First-principles data

| formula | space group | functional | heat of formation [eV per atom] |
|---|---|---|---|
| CsSi27Sb3 | No. 51 | DFT (r2SCAN) | -0.02 |